Calculated properties

At the SG4 level, HfZrAg [Immm] shows a density of states within about 0.4 eV of the Fermi level of 0.644 states/eV per atom.